rev-vdW-DF2 run on an adlayer of CH3C on Si/Ti-terminated C54-TiSi2(131) (axes a < b < c), 1.11 nm² cell finished: work function (8.1 per nm²) = 3.53 eV, mean Bader charge per adsorbate (8.1 per nm²) = -1.62 e, work function (9.0 per nm²) = 3.57 eV, mean Bader charge per adsorbate (9.0 per nm²) = -1.61 e, work function (10.0 per nm²) = 3.51 eV, mean Bader charge per adsorbate (10.0 per nm²) = -1.63 e
rev-vdW-DF2 run on CH3C/IrAl(110), Al/Ir-terminated surface, 1.02 nm² cell finished: work function (1.0 per nm²) = 4.68 eV, mean Bader charge per adsorbate (1.0 per nm²) = -0.32 e, work function (2.0 per nm²) = 4.21 eV, mean Bader charge per adsorbate (2.0 per nm²) = -0.34 e, work function (2.9 per nm²) = 3.82 eV, mean Bader charge per adsorbate (2.9 per nm²) = -0.34 e
r2SCAN run on titanium nitride (Fm-3m), suspended 0.49 nm diameter [110]-oriented nanowire, 6 atoms per repeat, as Ti3N3 (remark: this method missed its lab check on elements' work functions; magnetic here, unlike the bulk, perhaps spuriously) finished: work function = 3.60 eV
RPBE//r2SCAN+rVV10 run on O/Cu(100) with 23.7 O atoms nm⁻² adsorbed on the originally clean surface, 1.01 nm² cell (remark: a rebuilt layer, which a real surface needn't reach; its electronic state is in doubt; r2SCAN+rVV10 missed its lab check on level shifts; r2SCAN+rVV10's magnetism here may be an artefact) finished: work function = 5.38 eV, change in work function from the unmodified surface = 1.04 eV
rev-vdW-DF2//r2SCAN+rVV10 run on initially bare Ir(111), after adsorbing 1.3 H per nm², 0.76 nm² cell (remark: r2SCAN+rVV10 missed its lab check on level shifts) finished: work function = 5.73 eV, change in work function from the unmodified surface = -0.03 eV
RPBE on rescaled r2SCAN geometries run on scandium trialuminide (Pm-3m), freestanding 3.03 nm (110) film, 21 atomic layers, both faces Al-terminated (remark: this method missed its lab check on elements' work functions) finished: work function = 3.97 eV
rev-vdW-DF2 run on layer of adsorbed NH2 on Ni/Si-terminated NiSi(010) (lattice parameters b < a < c), 1.16 nm² cell (remark: at best metastable in rev-vdW-DF2; lies above a mixture of thinner and denser layers in rev-vdW-DF2) finished: work function (8.7 per nm²) = 2.98 eV, mean Bader charge per adsorbate (8.7 per nm²) = -0.68 e
rev-vdW-DF2 run on N(CH3)2 adlayer on Si-terminated CoSi2(111), 1.12 nm² cell (remark: the surface itself rearranges; a forced packing, past saturation) finished: work function (8.1 per nm²) = 3.13 eV, mean Bader charge per adsorbate (8.1 per nm²) = -0.72 e
r2SCAN+rVV10 run on coherent epitaxial Hf film on Nb(100), 2 monolayers finished: work function = 3.92 eV, shortest distance from the first layer to substrate Nb = 2.99 Å, Bader charge per atom of the first layer = 0.51 e, magnitude of the top layer's Hirshfeld spin moment per atom = 0.39 μB, top layer's d-band centre relative to the Fermi level = 1.78 eV
rev-vdW-DF2 run on NH adsorbed on Ru/Si-terminated CsCl-type RuSi(110), 0.97 nm² cell (remark: the surface itself rearranges) finished: work function (10.3 per nm²) = 3.19 eV, mean Bader charge per adsorbate (10.3 per nm²) = -1.26 e, work function (12.3 per nm²) = 2.54 eV, mean Bader charge per adsorbate (12.3 per nm²) = -1.29 e, work function (14.4 per nm²) = 2.91 eV, mean Bader charge per adsorbate (14.4 per nm²) = -1.27 e
rev-vdW-DF2 run on CH3O adlayer on Si-terminated Mo5Si3(110), 1.01 nm² cell (remark: the surface itself rearranges; at best metastable in rev-vdW-DF2; may be far too high, as forms that rebuild the surface were set aside) finished: work function (13.9 per nm²) = 2.54 eV, mean Bader charge per adsorbate (13.9 per nm²) = -0.76 e
PBEsol on rescaled r2SCAN geometries run on Ag (Fm-3m), free-standing 0.62 nm thick (100) film, 3 atomic layers (remark: this method missed its lab check on elements' work functions) finished: work function = 4.44 eV